DFT results

Crystal; Case; Method; Remark; Passivation reaction energy (negative if exothermic) exchanging atoms with N2 molecules and H2 molecules (Fermi level at mid-gap of 4H-SiC) [eV]; Passivation reaction energy (negative if exothermic) from NH3, releasing H2 (Fermi level at mid-gap of 4H-SiC) [eV]
an O vacancy with added NH near the interface of nitrided SiO2 on the polar faces of 4H-SiC; 0.9 Å into the amorphous SiO2 from interface 1, the Si face, (0001), of 4H-SiC against nitrided SiO2; r²SCAN; "one site in one model; the passivant doesn't stay bonded at the defect; includes a wider rearrangement of the stack; not checked against measurements"; -3.16; -2.17